Compound & Symmetry & System & Theory & Substitution energy E$_{sub}$ [eV] \\
\hline
InAlPAs & Pm, #6 & substitutional Pb on the In site (Pb$_{\mathrm{In}}$) (site 2 of 3), substitution level 1/6 & PET-MAD-S 1.6 (machine-learned potential) & 1.33 \\
CuFeTi$_2$O$_6$ & R3, #146 & substitutional Ga on the Ti site (Ga$_{\mathrm{Ti}}$) (site 2 of 2), substitution level 1/8 & r2SCAN & 4.33 \\